First-principles data

## rutile SnO2, Sn-site Y, charge state -1
r2SCAN + T-matrix results
remark: not checked against measurements; the defect's scattering is probably a little low; a charged defect's resonance can depend on the cell's size
lowest resonant phonon-scattering frequency, sharp or broad, from the scattering phase shifts: 2.6 THz

## 4H-SiC, C-site Zr, 4H, C(k) site, q = +1, 1 unpaired e⁻, off-center Zr
r2SCAN + T-matrix results
remark: not checked against measurements; the defect's scattering is probably a little low; a charged defect's resonance can depend on the cell's size; leaves out scattering by the defect's spin or reorientation
lowest resonant phonon-scattering frequency, sharp or broad, from the scattering phase shifts: 4.5 THz

## C (space group Fd-3m), B at an interstitial site, uncharged, spin magnetic moment 1 μ_B
PBEsol (partly with r2SCAN force constants) + T-matrix results
remark: not checked against measurements; leaves out scattering by the defect's spin or reorientation; from a small supercell, whose images affect the defect strongly
lowest resonant phonon-scattering frequency, sharp or broad, from the scattering phase shifts: 8.8 THz

## ZnInGaO4 (space group R3m), O-site Br, ordered structural model, O site with 1 Ga and 3 Zn nearest neighbors, q = +1
PBEsol (partly with r2SCAN force constants) + T-matrix results
remark: not checked against measurements; the defect's scattering is probably a little low; a charged defect's resonance can depend on the cell's size; the real, disordered material conducts heat much less well
lowest resonant phonon-scattering frequency, sharp or broad, from the scattering phase shifts: 2.0 THz

## cubic BAs, Si at an interstitial site, electrically neutral
r2SCAN + T-matrix results
remark: not checked against measurements; its structure depends on the supercell's size
lowest resonant phonon-scattering frequency, sharp or broad, from the scattering phase shifts: 2.4 THz

## β-Si3N4, N-site As, 6h N position, q = +2, off-site As in a V_N–As_i-like configuration
PBEsol (partly with r2SCAN force constants) + T-matrix results
remark: not checked against measurements; the defect's scattering is probably a little low; a charged defect's resonance can depend on the cell's size; this method makes the pure crystal's conductivity far too high
lowest resonant phonon-scattering frequency, sharp or broad, from the scattering phase shifts: 2.7 THz

## wurtzite AlN, Al-site Ti, charge state +1
PBEsol (partly with r2SCAN force constants) + T-matrix results
remark: not checked against measurements; the defect's scattering is probably a little low; a charged defect's resonance can depend on the cell's size
lowest resonant phonon-scattering frequency, sharp or broad, from the scattering phase shifts: 6.2 THz

## zinc blende InP, Ni at an interstitial site, charge state +1, 1 unpaired electron
PBEsol (partly with r2SCAN force constants) + T-matrix results
remark: not checked against measurements; the defect's scattering is probably a little low; a charged defect's resonance can depend on the cell's size; leaves out scattering by the defect's spin or reorientation; from a small supercell, whose images affect the defect strongly; sensitive to a small gap between the defect's levels
lowest resonant phonon-scattering frequency, sharp or broad, from the scattering phase shifts: 1.4 THz

## B1 MgO, As at an interstitial site, charge state +3
r2SCAN + T-matrix results
remark: not checked against measurements; the defect's scattering is probably a little low; a charged defect's resonance can depend on the cell's size
lowest resonant phonon-scattering frequency, sharp or broad, from the scattering phase shifts: 4.3 THz

## diamond cubic Si, Co substitutional, uncharged, spin magnetic moment 1 μ_B
PBEsol (partly with r2SCAN force constants) + T-matrix results
remark: not checked against measurements; leaves out scattering by the defect's spin or reorientation; rough, as its electronic state depends on the k-points
lowest resonant phonon-scattering frequency, sharp or broad, from the scattering phase shifts: 1.7 THz

## c-BN, B-site In, electrically neutral
HSE06 (partly with r2SCAN force constants) + T-matrix results
remark: not checked against measurements; from a small supercell, whose images affect the defect strongly
lowest resonant phonon-scattering frequency, sharp or broad, from the scattering phase shifts: 5.4 THz

## zinc blende Ge0.5Si0.5, Ge-site Ni, ordered cell, neutral defect
PBEsol (partly with r2SCAN force constants) + T-matrix results
remark: not checked against measurements; rough, as its electronic state depends on the k-points; the real, disordered material conducts heat much less well; the force constants are rough
lowest resonant phonon-scattering frequency, sharp or broad, from the scattering phase shifts: 1.3 THz

## rutile GeO2, Mg at an interstitial site, charge state +2
r2SCAN + T-matrix results
remark: not checked against measurements; the defect's scattering is probably a little low; a charged defect's resonance can depend on the cell's size
lowest resonant phonon-scattering frequency, sharp or broad, from the scattering phase shifts: 3.8 THz